formula, symmetry, system, method, remark, result
beta-Ga₂O₃, C2/m, "S_O–V_Ga center, Ga site with 4 O neighbours at a mean 1.84 Å and O site with 3 Ga neighbours at a mean 1.87 Å, magnetic moment 0 μ_B at q = +1 and 1 μ_B at q = 0", DD-r2SCAN, one charge is never the lowest (negative U); the same atoms are lower as another defect; it has rearranged away from the named sites, generalised configuration coordinate offset ΔQ between the +1 and 0 charge states 4.11 amu^½ Å; largest shift in atomic position between the relaxed +1 and 0 charge states 0.56 angstrom
β-Si₃N₄, -, "Tc_Si, net magnetization 0 μB (q = -3), 1 μB (q = -4), metastable geometry for q = -4", DD-r2SCAN, one charge is never the lowest (negative U); an unsure charge correction, generalised configuration coordinate offset ΔQ between the -3 and -4 charge states 2.84 amu^½ Å; largest shift in atomic position between the relaxed -3 and -4 charge states 0.27 angstrom
alpha-quartz SiO₂, P3₂21, "C_O–Kᵢ center, μ_tot(q = 0) = 1 μB, μ_tot(q = -1) = 0 μB", r2SCAN meta-GGA, -, generalised configuration coordinate offset ΔQ between the 0 and -1 charge states 1.59 amu^½ Å; largest shift in atomic position between the relaxed 0 and -1 charge states 0.10 angstrom
HfO₂, Pca2₁, "N_O, 3-coordinate O site, mean O–Hf bond length 2.10 Å, spin-only moments 1 μB (charge 0) and 0 μB (charge -1), charge -1 in a higher-lying local minimum", HSE06 hybrid DFT, -, generalised configuration coordinate offset ΔQ between the 0 and -1 charge states 2.97 amu^½ Å; largest shift in atomic position between the relaxed 0 and -1 charge states 0.13 angstrom
hexagonal La₂O₃, -, "vanadium on the La site, μ_tot(q = +3) = 1 μB, μ_tot(q = +2) = 0 μB", r2SCAN meta-GGA, one charge would lose its carrier to a band, generalised configuration coordinate offset ΔQ between the +3 and +2 charge states 3.11 amu^½ Å; largest shift in atomic position between the relaxed +3 and +2 charge states 0.16 angstrom
zinc-blende SiGe, F-43m, "Ga on Si's site next to interstitial H, an ordered alloy, net spin 1 μB at charge -1 and 0 μB at charge -2, in a metastable form at charge -1", r2SCAN meta-GGA, one charge is never the lowest (negative U); the pair isn't bound at some charges; depends on the cell's size, generalised configuration coordinate offset ΔQ between the -1 and -2 charge states 1.33 amu^½ Å; largest shift in atomic position between the relaxed -1 and -2 charge states 0.11 angstrom
sapphire (Al₂O₃), -, "Ta_Al, net magnetization 1 μB (q = -3), 0 μB (q = -4), metastable geometry for q = -4", HISS, one charge is never the lowest (negative U), generalised configuration coordinate offset ΔQ between the -3 and -4 charge states 2.08 amu^½ Å; largest shift in atomic position between the relaxed -3 and -4 charge states 0.22 angstrom
interstitial O near the interface of SiO2 on Si0.75Ge0.25(001) strained to Si, -, "1.7 Å into the Si0.75Ge0.25 from interface 1, bonded to 3 Si at charge +2, bonded to 2 Si at charge 0", HSE06 hybrid DFT, one site in one model; one charge is only metastable; this method missed its lab check; includes rebonding, mass-weighted structural difference between the equilibrium geometries in charge states +2 and 0 14.5 amu^½ Å
4H-SiC, -, "C_Si–V_Si center, h-site Si next to h-site Si, N↑ − N↓ equivalent to 1 μB with defect charge +1 and 0 μB with defect charge 0", HISS, the same atoms are lower as another defect; may be a broken-symmetry spin state; the spin is unsure, generalised configuration coordinate offset ΔQ between the +1 and 0 charge states 1.77 amu^½ Å; largest shift in atomic position between the relaxed +1 and 0 charge states 0.31 angstrom
hafnon (HfSiO₄), -, "Cu_Hf, μ_tot(q = -2) = 1 μB, μ_tot(q = -3) = 0 μB", HSE06 hybrid DFT, -, generalised configuration coordinate offset ΔQ between the -2 and -3 charge states 2.15 amu^½ Å; largest shift in atomic position between the relaxed -2 and -3 charge states 0.12 angstrom
ZrHfO₄, Pc, "W_Hf–Hᵢ center, net magnetization 1 μB (q = 0), 2 μB (q = -1), metastable geometry for q = 0", r2SCAN meta-GGA, -, generalised configuration coordinate offset ΔQ between the 0 and -1 charge states 2.19 amu^½ Å; largest shift in atomic position between the relaxed 0 and -1 charge states 0.13 angstrom
wurtzite AlN, P63mc, "K on Al's site, net spin 0 μB at charge +2 and 1 μB at charge +1", r2SCAN meta-GGA, the spin is unsure; may be a broken-symmetry spin state, generalised configuration coordinate offset ΔQ between the +2 and +1 charge states 1.08 amu^½ Å; largest shift in atomic position between the relaxed +2 and +1 charge states 0.09 angstrom
MgO, Fm-3m, "Os on Mg's site, net spin 3 μB at charge +3 and 2 μB at charge +2", r2SCAN meta-GGA, -, generalised configuration coordinate offset ΔQ between the +3 and +2 charge states 1.01 amu^½ Å; largest shift in atomic position between the relaxed +3 and +2 charge states 0.09 angstrom
diamond-cubic Ge, Fd-3m, "As on Ge's site next to Bi on Ge's site, net spin 1 μB at charge +1 and 0 μB at charge 0", r2SCAN meta-GGA, one charge is never the lowest (negative U); it has rearranged away from the named sites, generalised configuration coordinate offset ΔQ between the +1 and 0 charge states 10.82 amu^½ Å; largest shift in atomic position between the relaxed +1 and 0 charge states 0.96 angstrom
rutile SnO2, -, "Re replacing Sn, total spin moment of 1 μB in the +2 charge state and 2 μB in the +1 charge state", r2SCAN meta-GGA, -, generalised configuration coordinate offset ΔQ between the +2 and +1 charge states 1.27 amu^½ Å; largest shift in atomic position between the relaxed +2 and +1 charge states 0.07 angstrom
bixbyite In₂O₃, Ia-3, "Ga_In–V_In center, first In site 6-coordinate by O, mean 2.18 Å, second In site 6-coordinate by O, mean 2.19 Å, spin-only moments 1 μB (charge -2) and 0 μB (charge -3), charge -2 in a higher-lying local minimum", DD-r2SCAN, one charge is never the lowest (negative U), generalised configuration coordinate offset ΔQ between the -2 and -3 charge states 3.02 amu^½ Å; largest shift in atomic position between the relaxed -2 and -3 charge states 0.17 angstrom
extra Ga atom at an interstitial site near the amorphous Al₂O₃/amorphous InGaZn₄O₇ interface, -, "interface 1, 0.2 Å into a-Al₂O₃, charge +3: bonded to 4 O, charge +1: bonded to 3 O + 2 Zn", HSE06 hybrid DFT, one site in one model; one charge is only metastable; includes a wider rearrangement of the stack; the defect moves or rebonds away from this site; not converged with the cell's size; its depth differs with its charge; this method missed its lab check; includes rebonding, mass-weighted structural difference between the equilibrium geometries in charge states +3 and +1 27.8 amu^½ Å
wurtzite GaN, P63mc, "Zn on Ga's site next to a vacancy of N, net spin 0 μB at charge +2 and 1 μB at charge +1", HSE06 hybrid DFT, one charge is never the lowest (negative U), generalised configuration coordinate offset ΔQ between the +2 and +1 charge states 4.00 amu^½ Å; largest shift in atomic position between the relaxed +2 and +1 charge states 0.26 angstrom
c-Si, -, "Bi_Si–Bi_Si center, μ_tot(q = +2) = 0 μB, μ_tot(q = +1) = 1 μB", DD-r2SCAN, one charge is never the lowest (negative U); the pair isn't bound at some charges, generalised configuration coordinate offset ΔQ between the +2 and +1 charge states 0.67 amu^½ Å; largest shift in atomic position between the relaxed +2 and +1 charge states 0.04 angstrom
S substituting for O near the interface of amorphous HfO₂ on single-layer WS₂, -, "0.7 Å from interface 1 in a-HfO₂, coordinated by 2 Hf", HSE06+D3(BJ), one site in one model; not converged with the cell's size; this method missed its lab check; includes rebonding, mass-weighted structural difference between the equilibrium geometries in charge states +2 and 0 20.4 amu^½ Å
interstitial oxygen near the interface between amorphous Al₂O₃ and bixbyite In₂O₃(001), -, "2.7 Å into the amorphous Al2O3 from interface 2, bonded to 1 Al + 1 In + 1 O at charge +2, bonded to 3 Al at charge -2", HSE06 hybrid DFT, one site in one model; a metastable level; not converged with the cell's size; its depth differs with its charge; this method missed its lab check; includes rebonding, mass-weighted structural difference between the equilibrium geometries in charge states +2 and +1 5.5 amu^½ Å
monoclinic ZrO₂, P2₁/c, "Pb_Zr, μ_tot(q = -1) = 1 μB, μ_tot(q = -2) = 0 μB", HISS, one charge is never the lowest (negative U), generalised configuration coordinate offset ΔQ between the -1 and -2 charge states 1.71 amu^½ Å; largest shift in atomic position between the relaxed -1 and -2 charge states 0.16 angstrom
"near-interface V_N, Si₃N₄ on the polar faces of GaN", -, "1.8 Å into amorphous Si₃N₄ from interface 2 (N face, (000-1), of GaN), site bonded to 3 Si", HSE06 hybrid DFT, one site in one model; this method missed its lab check; includes rebonding, mass-weighted structural difference between the equilibrium geometries in charge states +1 and -1 8.9 amu^½ Å
cubic Y₂O₃, -, "F_O, μ_tot(q = +1) = 0 μB, μ_tot(q = 0) = 1 μB", HSE06 hybrid DFT, -, generalised configuration coordinate offset ΔQ between the +1 and 0 charge states 2.93 amu^½ Å; largest shift in atomic position between the relaxed +1 and 0 charge states 0.18 angstrom